{"formula": "(100) F₆SrTe surface", "sg": "C2/m", "case": "slab thickness = 8.9 Å", "xc": "DFT-LDA", "ionization energy [eV]": 7.8}
{"formula": "(100) AuCsH₃ surface", "sg": "I4/mmm", "case": "slab thickness = 12.5 Å", "xc": "GGA-PBEsol", "ionization energy [eV]": 4.9}
{"formula": "Se₆TiZr₂", "sg": "P3̄1m", "case": "2D form, number of layers: 2", "xc": "r²SCAN", "ionization energy [eV]": 5.7}
{"formula": "CsAuF6", "sg": "R-3m", "case": "(11-20) surface, 12.1 Å film", "xc": "HSE12", "ionization energy [eV]": 10.9}
{"formula": "MgScGa", "sg": "F-43m", "case": "(110) surface, 9.0 Å film", "xc": "r²SCAN", "ionization energy [eV]": 4.0}
{"formula": "AlClS", "sg": "P3m1", "case": "2D form, number of layers: 2", "xc": "rev-vdW-DF2", "remark": "doubtful", "ionization energy [eV]": 7.9}
{"formula": "(010) Cl₃FK₂V surface", "sg": "Immm", "case": "slab thickness = 9.8 Å", "xc": "HSE12s", "remark": "not the ground state", "ionization energy [eV]": 5.0}
{"formula": "platinum diselenide", "sg": "R3̄m", "case": "2D form, number of layers: 3", "xc": "r2SCAN+D3(BJ)", "ionization energy [eV]": 5.4}
{"formula": "(010) CsPdRbSe₂ surface", "sg": "Imm2", "case": "slab thickness = 11.4 Å", "xc": "HSE", "ionization energy [eV]": 4.5}
{"formula": "(001) potassium uranate surface", "sg": "I4/mmm", "case": "slab thickness = 13.2 Å", "xc": "r2SCAN+D3(BJ)-ATM", "ionization energy [eV]": 4.2}
{"formula": "silica", "case": "(101̄1) thin film, slab thickness of about 14 Å", "xc": "HSE", "ionization energy [eV]": 8.1}
{"formula": "Ti2Pt3Se10", "sg": "C2/m", "case": "sheet, 2 layers", "xc": "EV93", "ionization energy [eV]": 4.8}
{"formula": "(112̄0) AlInPSb surface", "sg": "R3m", "case": "slab thickness = 10.5 Å", "xc": "DFT-LDA", "ionization energy [eV]": 4.9}
{"formula": "(112̄0) CsIO₆Ti surface", "sg": "P312", "case": "slab thickness = 7.8 Å", "xc": "vdW-DF2", "ionization energy [eV]": 7.8}
{"formula": "ScSbSe2Te", "sg": "Cm", "case": "sheet, 1 layer", "xc": "mBEEF", "remark": "doubtful", "ionization energy [eV]": 5.4}
{"formula": "(110) barium metaniobate surface", "sg": "C2/m", "case": "slab thickness = 10.8 Å", "xc": "HSE", "ionization energy [eV]": 7.6}